DFT results

Q: What does DD-r2SCANH with spin-orbit coupling give for orthorhombic TlKSe (space group Pnma, no. 62)?
A: The offset of the lowest direct gap above the band gap computed with DD-r²SCANH is 0.08 eV.

Task: estimate the r2SCAN, of the electrons alone, at long wavelengths result for rhombohedral InBiTl2Se4 (space group R-3m, no. 166).
Answer: optical anisotropy Δn 0.216 and n 3.648

Task: estimate the Boltzmann equation in r2SCAN+U result for triclinic V2Ti4O11 (space group P-1, no. 2) (temperature: 300).
Answer: average frequency-normalised phonon broadening at 300 K at the r2SCAN+U level 3.6 % and relative coherence contribution to the lattice thermal conductivity at 300 K (r2SCAN+U) 27 %

Q: What does r2SCAN+U, at 0 K, by one route give for LiNbO3-type manganese titanate?
A: The spontaneous polarization is 89.2 μC/cm2.

Task: estimate the phonons at Γ and the response to a field (r2SCAN+rVV10) result for triclinic Sn5AlK (space group P1, no. 1) (temperature: 900, bands: hse06, carriers: holes, doping: 19).
Answer: static dielectric constant used in AMSET 18.4 and effective PO phonon energy ħω_PO 6 meV

Q: What does linear response in r2SCAN give for orthorhombic Ca6SrLi6 (space group Immm, no. 71)?
A: The λe-ph is 0.18.

Q: What does r2SCAN+rVV10 give for the (21-31) surface plane of rhombohedral Ga8Sr4Ge15 (space group R3, no. 146) (remark: perhaps lowered by a distortion)?
A: The surface formation energy is 1.0 J m⁻².

Q: What does r2SCAN+rVV10 give for monoclinic SnBeLi2Te4 (space group Pc, no. 7)?
A: The bulk modulus B is 30 GPa.

Q: What does r2SCAN+rVV10 give for trigonal Y4BrCl3 (space group P3m1, no. 156)?
A: The mean atomic volume is 28 Å³ per atom.

Task: estimate the r²SCAN result for Cu3Sn2Si3P6 (space group I-43m).
Answer: E_form -0.1 eV/atom

Task: estimate the r2SCAN+U result for monoclinic InMnRb6O6 (space group P21, no. 4) (temperature: 300) (remark: without scattering by spins).
Answer: phonon thermal conductivity κph in the direction where it is highest, from the Boltzmann equation with r2SCAN+U at 300 K 0.84 W/(m·K), average lattice thermal conductivity of the isotopically pure crystal at 300 K (BTE, r2SCAN+U) 0.66 W/(m·K), a-axis lattice thermal conductivity κ_lat at 300 K (r2SCAN+U, phonon BTE) 0.77 W/(m·K), lattice thermal conductivity along the b axis at 300 K (BTE, r2SCAN+U) 0.55 W/(m·K) and κL along c at 300 K (r2SCAN+U, phonon BTE) 0.63 W/(m·K)

Q: What does r2SCANh give for rhombohedral MoTiZnO6 (space group R3, no. 146)?
A: The calculated energy band gap is 4.0 eV.